{"formula": "H abstraction from HCOOH* forming COOH* and H* on Ru(0001) functionalized with 2.5 acac per nm²", "case": "1.59 nm² cell, acac: acetylacetonate", "xc": "optB88-vdW//rev-vdW-DF2", "remark": "the same calculation in rev-vdW-DF2 missed its lab check on clean surfaces' barriers; the saddle is mainly another motion than the bond's breaking; the clean surface's cell may differ in width", "energy of the transition state less that on the clean surface, both relative to the gas [eV]": 0.03}